- MgHgBeS3 in P3m1: PBEsol hole eff. mass (directional harmonic avg.) 0.542 m_e, G_H 19.99 GPa, polycrystalline Young's modulus (Hill) 54.43 GPa, elastic tensor component C11 86.90 GPa, elastic tensor component C12 49.79 GPa
- SnPtS4 in P-4m2: PBEsol hole eff. mass (directional harmonic avg.) 0.927 m_e
- Mg2CdZn2S5 in I-4m2: r²SCAN hole eff. mass (directional harmonic avg.) 0.590 m_e
- LiZnSeH in R-3m: PBEsol+D3(BJ) (remark: doubtful: it relaxed to a cell whose proportions differ from the given one's by over 8%) hole eff. mass (directional harmonic avg.) 0.445 m_e
- Ga2B3N5 in Cm, +1.5% biaxial (010) strain at constant perpendicular cell length: r²SCAN (remark: doubtful) hole eff. mass (directional harmonic avg.) 0.632 m_e
- CdAl2O4 in P2_1/m, biaxially strained by +1% in the (001) plane: r²SCAN (remark: doubtful) hole eff. mass (directional harmonic avg.) 0.991 m_e
- CHP5O3 in Cc: r2SCAN+D3(BJ) (remark: doubtful) hole eff. mass (directional harmonic avg.) 1.371 m_e
- LiHTe in Pmc2_1: LAK hole eff. mass (directional harmonic avg.) 0.636 m_e
- CsYHgSe3 in Cmcm: TASK hole eff. mass (directional harmonic avg.) 0.594 m_e
- Ba2Mg4Si3GeO14 in Pm: PBEsol hole eff. mass (directional harmonic avg.) 4.151 m_e
- Sr3Hf2S7 in I4/mmm: PBEsol hole eff. mass (directional harmonic avg.) 0.691 m_e
- Ca3Sc3Ge2TaO14 in P321, with the lattice vectors of Ca3Sc3Si2TaO14: PBEsol hole eff. mass (directional harmonic avg.) 1.919 m_e
- LaGaN2 in P3_121, uniaxial strain ε = -1.2% along [0001]: mBJ hole eff. mass (directional harmonic avg.) 1.481 m_e
- TeAsI in P2_1/m, +2.4% biaxial (100) strain at constant perpendicular cell length: GLLB-SC hole eff. mass (directional harmonic avg.) 1.169 m_e
- Cd2Si2Sb3P in C2: r²SCAN hole eff. mass (directional harmonic avg.) 0.136 m_e
- CuV2O6 in P-1, uniaxial strain ε = -1% along [001]: r²SCAN (remark: doubtful) hole eff. mass (directional harmonic avg.) 4.586 m_e